As-doped In2O3 (Ia-3, 9.5×10²⁰ cm⁻³, 3.12% of In sites substituted), periodic array of neutral dopants, site beside 6 O, at the undoped r2SCAN lattice, site symmetry 1, no spin-orbit coupling | HSE06 on r2SCAN geometries (remark: not checked against measurements; another form is close in energy, and other methods may prefer it) | calculated gap between the doped cell's filled and empty bands (at the sampled k-points) 1.396 eV
fluorinated β-Ga2O3(010), with 2.9 terminal F and 8.7 bridging F per nm², surface Ga atom (bonded to 2 O and 2 F, and to 2 Cl of the adsorbate; 0.9 Å below the adsorbate-free surface's top heavy atom) beside reacted HfCl4 (split into Cl3Hf (on F and Ga) and Cl (on Ga)), coverage 0.73 per nm² | PBEsol ΔSCF on r2SCAN+rVV10 geometries (remark: its lab check passed, but had no case like this; the surface is metastable, as it has a lower form; its calibration, in a metal, may not carry over; other products may be lower) | core-level Ga 2p3/2 binding energy (from the vacuum level of the adsorbate-free surface, calibrated to one measured line) 1125.04 eV
HfZrO4 in Pc, Si on Hf's site next to a vacancy of O, on the O site with 2 Hf + 1 Zr neighbours at a mean 2.11 Å, net spin 1 μB at charge -1 and 0 μB at charge -2 | DD-r2SCAN (remark: it has rearranged away from the named sites; a lower electronic state was found; the host also self-traps holes; such values missed their lab check) | emission width at 0 K (hole capture at charge -2) 0.48 eV
C in Fd-3m, W on C's site, charge -1, 1 unpaired electron, no free-carrier scattering | r2SCAN + T-matrix and Boltzmann transport (remark: this method missed its lab check on dopants that give free carriers; leaves out scattering by the defect's spin or reorientation; rough, as it's largely extrapolated to long waves; rough, as its electronic state depends on the k-points; the force constants are rough) | lattice thermal conductivity at 300 K (1e21 defects/cm³) 72.8 W/(m K)
elementary step *Si3H8 → *SiH3SiHSiH3 + *H on Si-terminated C54-TiSi2(111) in the presence of 3.7 preadsorbed N(CH3)2 per nm², 1.36 nm² cell | r2SCAN+rVV10//rev-vdW-DF2 (remark: not checked against measurements; an adsorbed state may be short-lived; it may split as it lands; the surface itself rearranges; the layer rearranges into a higher form than its reference, and a lower one may exist) | reaction energy (each species adsorbed separately) 0.04 eV
β-Si3N4(0001) with 6.0 NH2 and 6.0 NH per nm², band of the free N-H stretch of hydrogen-bonded NH2 bonded to Si (one mode per cell) at the reacting site after the step N-HfCl2(NH2)* + NH3 → N-HfCl(NH2)2* + HCl (earlier: HfCl4 binds at N-H and loses Cl as HCl, then NH3 replaces the grafted group's Cl with NH2, releasing HCl), 1.5 nm² cell | rev-vdW-DF2 (remark: such values missed their lab check in r2SCAN+rVV10; the product may have lower forms) | harmonic wavenumber 3444 cm-1
α-cristobalite SiO2(101) with 4.9 single silanols per nm², band of the bend of OH bonded to Hf and Si (one mode per cell) at the reacting site after the step O-HfI3* + H → O-HfI2* + HI (earlier: HfI4 binds at O-H and loses I as HI), 1.6 nm² cell | DFT (PBEsol) (remark: such values missed their lab check in r2SCAN+rVV10; the product may have lower forms) | harmonic wavenumber 1117 cm-1
amorphous In-Ga-Zn oxide (In:Ga:Zn = 5:1:6), Zn atom (bonded to 4 O; 3.66 Å from the defect) at an O vacancy holding one H (charge +1; as H on metal; the missing O was bonded to 3 In and 1 Zn; nearest metals Zn at 2.0 Å, In at 2.3 Å, In at 2.4 Å, In at 2.8 Å and In at 2.8 Å) | HSE06 on r2SCAN geometries (remark: such values missed their lab check; a learned potential made the glass; the sign means little, as η is near 1) | quadrupole coupling C_Q of ⁶⁷Zn -18.0 MHz
monoclinic HfO2, (Cu_i–Lu_Hf) defect complex, charge +1, spin 1/2, about C1 symmetry, nucleus: Hf with 7 O at 2.05 to 2.20 Å and 1 Cu at 2.55 Å, 2.55 Å from the atom with the most spin | r2SCAN on HSE06 geometries | net spin on the atom (in its Voronoi cell) -0.005 electrons
GaN in P6_3mc, Ga primary knock-on atom (PKA), wurtzite structure, bonded to 4 N, 192-atom cell at 0 K, kicked about 3° off [10-10], 59° from pointing at a bonded neighbour, on a line that passes 0.6 Å from the N atom 3.7 Å ahead, one trajectory after a recoil of 51.4 eV | r2SCAN meta-GGA (remark: not checked against measurements) | potential energy over the perfect crystal's (at the trajectory's highest frame) 39.05 eV
Si0.5Ge0.5(100)-2×1 with one F saturating the dangling bond of each dimer atom, etch step H(g) → H (on the site's neighbour Si), with the surface's Si-Si parted (the first reaction of H• near the Si-Si back bond of (*Ge)(*GeF)(*Si)SiF), near the site: one Si that starts bonded to Si at 2.35, Si at 2.36, Si at 2.37 and Ge at 2.40 Å, 1.22 nm² cell | r2SCAN+rVV10 (remark: its k-points omit Γ, so the gap may be too wide; one random arrangement of the alloy) | highest occupied level of the slab (before the step, relative to vacuum) -7.05 eV | lowest unoccupied level of the slab (before the step, relative to vacuum) -5.64 eV
otherwise H-covered Si(110), band of the rock of SiH2 bonded to Cl and Ge (one mode per cell) at the reacting site after the step SiH2Cl2(g) → SiH2Cl* + Cl* (at two bonded surface atoms (bare Si and bare Ge)), 1.3 nm² cell | rev-vdW-DF2 (remark: the product may have lower forms) | harmonic wavenumber 453 cm-1
perovskite-structured PbTiO3, (110) film at -2% biaxial strain, space group Pm, pseudocubic axes a ≤ b, single domain at 0 K and fixed strain | r2SCAN+rVV10 with PBEsol's Born charges and ε∞ (remark: this method missed its lab check; the cell is polar, so this may be a frozen ferroelectric's response) | mean static permittivity 139 | static permittivity normal to the film 64.8 | static permittivity along a 147 | static permittivity along b 41.6 | static permittivity along c 229
nitrided SiO2 on the polar faces of 4H-SiC, C atom (bonded to 4 Si at 1.79 to 1.86 Å; 2.7 Å from the defect's centre; 1.6 Å into the 4H-SiC from the interface at the Si face (0001) of 4H-SiC) at interstitial H (charge 0; spin moment 1 μB; 1.1 Å into the amorphous SiO2 from the interface at the Si face (0001) of 4H-SiC) in a stack | r2SCAN ΔSCF on HSE06 geometries (remark: atoms' shifts narrowly missed their lab check; one small model of the interface; the mean of any spin-split line) | core-level C 1s binding-energy shift (relative to the mean line inside the 4H-SiC without the defect) -0.72 eV
4H-CSi, Hg_Si, 4H polytype, charge 0, spin 1, on the hexagonal site of Si, about Cs symmetry, nucleus: C with 4 Si at 1.88 to 1.90 Å, 5.49 Å from the atom with the most spin, mean of 2 alike | PBEsol on HSE06 geometries | isotropic ¹³C hyperfine coupling a 4.20 MHz | axial ¹³C hyperfine coupling b (A∥ = a + 2b) 4.09 MHz | net spin on the atom (in its Voronoi cell) 0.075 electrons
non-crystalline In–Ga–Zn oxide with [In]:[Ga]:[Zn] = 3:2:1, In atom (neighbours O at 2.12, 2.14, 2.15 and 2.19 Å; H at 1.76 Å; nearest metal Ga at 3.15 Å; 1.76 Å from the defect) at interstitial H (charge -1; as H on metal; nearest metals In at 1.8 Å, Zn at 2.1 Å, Ga at 2.7 Å, Zn at 3.1 Å and Ga at 3.5 Å) | LAK on r2SCAN geometries (remark: such values missed their lab check, which had only other elements; a learned potential made the glass; usually not the lowest form at this charge) | quadrupole coupling C_Q of ¹¹⁵In -181 MHz | field-gradient asymmetry η 0.45
4H-SiC (P63mc) with Be on 6.25% of the C sites (3.0×10²¹ cm⁻³), periodic array of neutral dopants, site beside 4 Si (quasi-cubic), at the undoped r2SCAN lattice, site symmetry 3m, no spin-orbit coupling | HSE06 on r2SCAN geometries (remark: not checked against measurements; another form is close in energy, and other methods may prefer it; the valence band edge is ill-defined) | calculated mean energy of the minority-spin Be p level in the gap (above the valence band edge) 0.75 eV | calculated bottom of the minority-spin Be p level in the gap (above the valence band edge) 0.41 eV | calculated top of the minority-spin Be p level in the gap (above the valence band edge) 0.95 eV | filling of the minority-spin Be p level in the gap 90 % | share on Be of the minority-spin Be p level in the gap 29 %
rutile-type TiO2 with 3 Ta and 1 Li substituted on the Ti sublattice per 16-formula-unit cell, lowest arrangement found, stress-free, space group Cm, the ideal rutile cell's axes a ≤ b, single domain at 0 K and fixed strain | r2SCAN+rVV10 with PBEsol's Born charges and ε∞ (remark: this method missed its lab check; the rutile cell can't hold a distortion that may lower it; functionals disagree on how polar it is; the cell is polar, so this may be a frozen ferroelectric's response; undoped rutile TiO2 comes out much too soft) | permittivity between fields of ±1 MV/cm (along b) 147 | polarization induced by 1 MV/cm (along b, in the stiffer sense) 12.73 μC/cm² | energy density stored at 1 MV/cm (along b, in the stiffer sense) 5.83 J/cm³ | polarization induced by 1 MV/cm (along b, in the softer sense) 13.04 μC/cm² | energy density stored at 1 MV/cm (along b, in the softer sense) 5.93 J/cm³
intermediate in the gas-phase formation of Mo(C2H5)I3 and Zn(C2H5)I from MoI4 and Zn(C2H5)2 via ligand exchange, triplet, with both the old and the new bonds, off the path | ωB97X-D3(BJ) | Mo-I distance (bond that the reaction breaks) 2.61 Å | Mo-I Mayer bond order (bond that the reaction breaks) 1.08 | Zn-C distance (bond that the reaction breaks) 2.13 Å | Zn-C Mayer bond order (bond that the reaction breaks) 0.55 | Mo-C distance (bond that the reaction forms) 2.39 Å | Mo-C Mayer bond order (bond that the reaction forms) 0.52
amorphous In-Ga-Zn oxide (In:Ga:Zn = 1:2:1), defect-free, quenched sample 6 | r2SCAN ΔSCF (remark: such values missed their lab check; a learned potential made the glass) | change in the mean binding-energy difference O 1s less In 3d (relative to crystalline In2O3) 0.20 eV | change in the mean binding-energy difference O 1s less Ga 2p (relative to crystalline β-Ga2O3) -0.28 eV | change in the mean binding-energy difference O 1s less Zn 2p (relative to crystalline ZnO) -0.33 eV
interstitial O near the interface of amorphous HfO2 on amorphous In2O3, 0.3 Å into the amorphous HfO2 from interface 2, bonded to 1 Hf + 2 O at charge +2, bonded to 3 Hf at charge -2 | HSE06 hybrid DFT (remark: one site in one model; one charge is only metastable; not converged with the cell's size; its depth differs with its charge; this method missed its lab check) | transition level above valence band of amorphous In2O3 (0/-1) 2.13 eV | transition level below conduction band of amorphous In2O3 (0/-1) -0.10 eV | transition level above valence band of amorphous HfO2 (0/-1) 2.14 eV | transition level below conduction band of amorphous HfO2 (0/-1) 3.42 eV
In-Zn-O in the amorphous phase (In:Zn at. ratio 1:5), O atom (bonded to 4 Zn at 1.94 to 2.02 Å) (the lower in coupling of 2 such), defect-free, quenched sample 4 | LAK on r2SCAN geometries (remark: such values missed their lab check; a learned potential made the glass) | quadrupole coupling C_Q of ¹⁷O -1.47 MHz
non-crystalline In–Ga–Zn oxide with [In]:[Ga]:[Zn] = 2:3:1, O atom (bonded to 2 In and 2 Ga; 3.27 Å from the defect) at an O vacancy (charge +2; the missing O was bonded to 1 In and 2 Ga; nearest metals Ga at 2.3 Å, Ga at 2.4 Å, In at 2.6 Å, Zn at 2.8 Å and Ga at 3.1 Å) | LAK on r2SCAN geometries (remark: such values missed their lab check; a learned potential made the glass; includes a lasting rearrangement of the glass) | quadrupole coupling C_Q of ¹⁷O 3.52 MHz
fluorinated wurtzite ZnO(10-10) with 11.9 F per nm², surface F atom (bonded to 3 Zn; 1.3 Å below the adsorbate-free surface's top heavy atom) beside reacted MoF6 (split into F5MoO (with O from the slab, on Zn) and F (on Zn)), coverage 0.75 per nm² | HSE06 ΔSCF on r2SCAN+rVV10 geometries (remark: its lab check passed, but had no case like this; the surface is metastable, as it has a lower form; other products may be lower) | core-level F 1s binding energy (from the vacuum level of the adsorbate-free surface, calibrated to one measured line) 691.44 eV
HfB2 in P6/mmm, dissolved Zn, rich limits set by the pure elements or spontaneous vacancies, ignoring other compounds | optB86b-vdW on r2SCAN geometries (remark: the same calculation in r2SCAN missed its lab check; may not be converged with the cell's size; this route is in doubt) | equilibrium activation energy of diffusion by Hf vacancies, from its most stable site (Hf-rich) 12.80 eV | equilibrium activation energy of diffusion by Hf vacancies, from its most stable site (B-rich) 6.65 eV
zinc-blende InP in F-43m, interstitial P, net spin 0 μB at charge +1 and 1 μB at charge 0 | r2SCAN meta-GGA | mass-weighted displacement ΔQ between the charge states (+1/0) 15.77 amu^½ Å | largest displacement of an atom between the charge states (+1/0) 1.28 Å
bixbyite (Ia-3) In2O3 with a hydroxylated (111) face carrying bridging OH at an areal density of 3.4 nm⁻², C atom (in C2H6InO3; bonded to 2 H, O and In) of the adsorbed product of the step O-InMe2* + O3 → O-InMe(CH2-OOOH)* (earlier: InMe3 binds at O-H and loses Me as CH4), coverage 0.56 per nm² | PBEsol ΔSCF on r2SCAN+rVV10 geometries (remark: its lab check passed, but had no case like this; the product may have lower forms) | core-level C 1s binding energy (from the vacuum level of the adsorbate-free surface, calibrated to one measured line) 289.89 eV
CH3CCH adsorbed on Si/Ti-terminated Ti5Si3(0001) | detailed balance with unit sticking on rev-vdW-DF2 (remark: this method missed its lab check on binding energies; the program warned about an electronic state) | log10 of the desorption rate constant in s⁻¹ (200 °C) -27.3 | log10 of the desorption rate constant in s⁻¹ (300 °C) -19.4 | log10 of the desorption rate constant in s⁻¹ (400 °C) -13.8
clean strained Ge(001)-(2×1), ε∥ = −3.0%, neutral Sb atom on Ge's site, 1.20 nm² cell | rev-vdW-DF2//r2SCAN+rVV10 (remark: r2SCAN+rVV10 missed its lab check; its electronic state is in doubt; the reference has a trapped carrier, so it depends on that one's depth) | segregation energy from the ninth atomic layer to the second atomic layer (negative if favourable) -1.08 eV | segregation energy from the ninth atomic layer to the third atomic layer (between the dimer rows) (negative if favourable) -0.39 eV | segregation energy from the ninth atomic layer to the third atomic layer (under a dimer row) (negative if favourable) -0.45 eV | segregation energy from the ninth atomic layer to the fourth atomic layer (between the dimer rows) (negative if favourable) -0.34 eV | segregation energy from the ninth atomic layer to the fourth atomic layer (under a dimer row) (negative if favourable) -0.29 eV | segregation energy from the ninth atomic layer to the sixth atomic layer (negative if favourable) -0.18 eV
AlCV2 in P6_3/mmc, B bound to the V vacancy, B next to 3 C | r2SCAN meta-GGA | shortest B-C distance 1.61 Å | distance of B from the nearest ideal V site (a vacated one) 0.85 Å
Ga-Zn-O in the amorphous phase (Ga:Zn at. ratio 2:1), O atom (neighbours Ga at 1.83 Å (which has 4 O), Ga at 1.83 Å (3 O), Zn at 1.99 Å (4 O); 3.3 Å from the defect) at an O vacancy (charge +1; the missing O was bonded to 2 Ga and 1 Zn; nearest metals Ga at 1.8 Å, Zn at 1.9 Å, Ga at 2.2 Å, Ga at 2.7 Å and Zn at 3.3 Å) | r2SCAN meta-GGA (remark: not checked against measurements; a learned potential made the glass; this form is never the stable one in HSE06) | isotropic ¹⁷O hyperfine coupling -50.4 MHz | principal ¹⁷O hyperfine value (smallest in size) -38.7 MHz | principal ¹⁷O hyperfine value (middle in size) -39.0 MHz | principal ¹⁷O hyperfine value (largest in size) -73.7 MHz
N substituting for O near the a-HfO2/a-InGaZn4O7 interface, 0.5 Å into the amorphous InGaZn4O7 from interface 1 | HSE06 hybrid DFT (remark: one site in one model; a metastable level; the glass itself may hold the carrier; the defect moves or rebonds away from this site; its depth differs with its charge; this method missed its lab check) | transition level above valence band of amorphous InGaZn4O7 (+5/+4) 1.75 eV